Calculated properties

Fe₃Al₂ (010) (#43), 9.2 Å film / DFT-PBEsol / γ_surf 2.3 J/m²
Si₆CGe₅ (#6), neutral interstitial C, 24-atom cell / DFT-HSE06 (remark: doubtful: the average over energy may be far from the value at the Fermi level itself, and can even change the other way) / density of electronic states g(E) within roughly 0.4 eV on either side of the Fermi level 0.030 states/eV per atom
LiIrF₆ (#148), neutral Li-on-Ir antisite, 32-atom cell / DFT-r2SCAN / density of electronic states g(E) within roughly 0.4 eV on either side of the Fermi level 0.227 states/eV per atom / spin polarisation near the Fermi level -93.02 % / total magnetization of the cell 4 μ_B / maximum spin magnetic moment on a single atom 1.153 μ_B
MgTiAu₄ (110) (#123), 4.8 Å film / DFT-PBEsol / E_vac − E_F 4.6 eV
In2GaP2Sb (I-4m2), (100) surface, 4.2 Å film / r2SCAN+rVV10 / CBM depth below vacuum 3.9 eV
CaC₂-III (#12), Ge substituting for C (4-fold site), 1 in 48 / DFT-HSE06 / substitutional energy 2.6 eV
MgScAu2Si2 (P-6m2) / DFT-PBEsol (remark: without LO-TO splitting) / ω_max(Γ) 341 cm⁻¹
Co₂Pt₅Ni₃ (#12) / DFT-PBEsol / average bond length from Co to its 12 closest atoms 2.631 Å
BeAg₂SiSe₄ (#82), Mn substituting for Ag (site 1 of 2), 25% Mn / PBEsol+U+SOC (remark: doubtful: the moment doesn't fit the electron count, so bands are partly filled on this k-mesh) / total magnetization of the cell 4.125 μ_B / maximum spin magnetic moment on a single atom 4.329 μ_B / largest orbital moment magnitude on any atom 0.033 μ_B
Y₅AsSb₄ (110) (#139), 12.1 Å film / DFT-r2SCAN / density of electronic states g(E) within roughly 0.2 eV on either side of the Fermi level 0.085 states/eV per atom
Sr₃BeN₂O (110) (#123), 10.6 Å film / BEEF-vdW (remark: doubtful: it includes the strain energy of another functional's geometry) / γ_surf 0.6 J/m²
IrRh₂Co₅ (#20) / PET-OMat-S (machine-learned potential) / volume 12 Å3/atom
Ba₂Pt₄NiGe₃ (#115), neutral Ni-on-Ge antisite (4-fold site), 30-atom cell, from the pure elements / DFT-PBEsol / formation energy 1.6 eV
YCuAl (#189), neutral missing Al atom, 27-atom cell, from the pure elements / r2SCAN+rVV10 / formation energy 2.3 eV
In2GaAl3Sb6 (Pmm2), neutral Ga-on-In antisite, 48-atom cell / DD-RSH-CAM / calculated largest energy gap near the Fermi level 1.077 eV / calculated gap between the highest occupied and lowest unoccupied levels 1.077 eV
Mg₄Pt₂PdAg (112̄0) (#166), 9.0 Å film / DFT-PBEsol / γ_surf 1.2 J/m²
Sr₃PdGa₃ (#2) / vdW-DF-cx / density of electronic states g(E) within roughly 0.4 eV on either side of the Fermi level 0.715 states/eV per atom
Sr₂SnI₆ (#12), 2D slab, 1 layer / HLE17 / calculated E_gap 3.2 eV
PdCuZnAl (#216) / DFT-r2SCAN / a-axis lattice constant 5.991 Å / crystallographic density D_x 8.101 g/cc / average nearest-neighbour interatomic distance 2.594 Å / shortest interatomic distance d_min 2.594 Å
Nb₃S₄ (#176), Te substituting for S (6-fold site), 1 in 16 / DFT-HSE06 / density of electronic states g(E) within roughly 0.4 eV on either side of the Fermi level 0.325 states/eV per atom
Ti₃InN (010) (#12), 8.3 Å film / MACE-MPA-0 (machine-learned potential) / γ_surf 1.5 J/m²
Ti4Co3 (R-3), neutral Ti vacancy (next to 6 Co and 2 Ti), 28-atom cell / DFT-PBEsol / average outward movement of the atoms coordinating the defect site -0.435 Å / maximum host-atom displacement Δr_max 1.225 Å
YNi₂GeP (#107), neutral Y-on-Ni antisite, 25-atom cell / DFT-PBEsol / density of electronic states g(E) within roughly 0.4 eV on either side of the Fermi level 0.401 states/eV per atom
Ag₂CrGaO₄ (#12) / RS-DDH / calculated largest energy gap near the Fermi level 2.107 eV / calculated gap between the highest occupied and lowest unoccupied levels 2.107 eV / maximum spin magnetic moment on a single atom 2.582 μ_B